According to PBEsol ΔSCF on r2SCAN+rVV10 geometries, an S atom (in a molecule with no bond to the surface; bonded to 2 C) of intact adsorbed thiophene on amorphous HfO2 with 6.7 OH per nm² (coverage 0.84 per nm²) (remark: its lab check passed, but had no case like this; one small patch, and a learned potential made the glass) has a S 2p3/2 binding energy (referenced to the vacuum level of the adsorbate-free surface, calibrated to one measured line) of 168.83 eV. According to DD-PBE0 on r2SCAN+rVV10 geometries, a (111) BaTiO3/CaTiO3 perovskite SL (layer thicknesses of 3 and 1 cation planes, stress-free P1 structure) (remark: not checked against measurements) has a calculated VBM–CBM gap of 3.48 eV. According to rev-vdW-DF2, the band of the torsion of OH bonded to Si (mixed with the bend of OH bonded to Hf; one mode per cell) at the reacting site after the step Hf-O-H* + Ti(OMe)4 → Hf-O-Ti(OMe)3* + MeOH (earlier: HfCl4 binds at O-H and loses Cl as HCl, then H2O replaces the grafted group's Cl with OH, releasing HCl (three times)) on α-cristobalite SiO2(101) surface with 4.9 single silanol groups per nm² (A_cell = 1.6 nm²) (remark: such values missed their lab check in r2SCAN+rVV10; the product may have lower forms) has a harmonic vibrational frequency of 956 cm⁻¹. According to r2SCAN, an In atom (bonded to 5 O; 3.95 Å from the defect) at an O vacancy holding one H (charge -1; as H on metal; the missing O was bonded to 2 In and 2 Ga; nearest metals In at 1.6 Å, In at 2.0 Å, Ga at 2.2 Å, Ga at 3.0 Å and Ga at 3.3 Å) in amorphous In-Ga oxide (In:Ga = 2:1) (remark: not checked against measurements; a learned potential made the glass; it may ionize in a larger cell; metals trap two of the electrons, and in HSE06 such forms are almost never as stable as charge +1; includes a lasting rearrangement of the glass; without the cell's charged background, about 0.2 eV higher per unit of positive charge; with the core hole its sign may differ) has an In 1s BE shift (initial state only) vs. mean In BE of the defect-free film of 0.24 eV and an initial-state contribution to the In 1s binding energy shift, referenced to the same atom with no defect present of -0.34 eV.